DFT results

r2SCAN+rVV10 run on Ga4GeSb2Te in I-4, temperature: 300 finished: lattice thermal conductivity along the most conductive direction at 300 K (BTE, r2SCAN) = 14.07 W/m·K, r2SCAN-BTE orientationally averaged lattice thermal conductivity at 300 K in the isotopically pure limit = 13.67 W/m·K, proportion of heat-carrying phonon scattering due to four-phonon interactions in an r2SCAN BTE calculation at 300 K = 10.7 %, phonon MFP at 50% of cumulative κ_L at 300 K from the Boltzmann transport equation with r2SCAN = 127.6 nm, lattice thermal conductivity κ_a at 300 K from r2SCAN BTE calculations = 14.07 W/m·K, phonon thermal conductivity along b at 300 K from r²SCAN Boltzmann transport calculations = 14.07 W/m·K
DFT (r2SCAN) run on monoclinic niobium dioxyfluoride (NbO2F) in Cc finished: lattice thermal conductivity along the most conductive direction at 300 K (BTE, r2SCAN) = 3.90 W/m·K
DFT (r2SCAN) run on takedaite (calcium orthoborate) finished: lattice thermal conductivity along the most conductive direction at 300 K (BTE, r2SCAN) = 2.12 W/m·K
DFT (r2SCAN) run on orthorhombic samarium aluminate (SmAlO3) in Pnma finished: lattice thermal conductivity along the most conductive direction at 300 K (BTE, r2SCAN) = 9.93 W/m·K
DFT (r2SCAN) run on Mg2Cd3Se5 in I-4m2 finished: lattice thermal conductivity along the most conductive direction at 300 K (BTE, r2SCAN) = 6.02 W/m·K
r2SCAN+rVV10 run on tetragonal ZnBeTe2 (zinc beryllium telluride) in P-4m2 finished: lattice thermal conductivity along the most conductive direction at 300 K (BTE, r2SCAN) = 22.65 W/m·K, κ_L enhancement of the isotopically pure crystal over natural abundance at 300 K in r2SCAN with van der Waals interactions = 9.5 %
DFT (r2SCAN) run on wurtzite-stannite CdCu2SiS4, temperature: 300 finished: lattice thermal conductivity along the most conductive direction at 300 K (BTE, r2SCAN) = 4.43 W/m·K, r2SCAN-BTE orientationally averaged lattice thermal conductivity at 300 K in the isotopically pure limit = 4.00 W/m·K, proportion of heat-carrying phonon scattering due to four-phonon interactions in an r2SCAN BTE calculation at 300 K = 13.0 %, phonon MFP at 50% of cumulative κ_L at 300 K from the Boltzmann transport equation with r2SCAN = 163.5 nm, lattice thermal conductivity κ_a at 300 K from r2SCAN BTE calculations = 4.06 W/m·K, phonon thermal conductivity along b at 300 K from r²SCAN Boltzmann transport calculations = 3.39 W/m·K
DFT (r2SCAN) run on cubic ordered Mg0.75Cd0.25S in P-43m finished: lattice thermal conductivity along the most conductive direction at 300 K (BTE, r2SCAN) = 12.83 W/m·K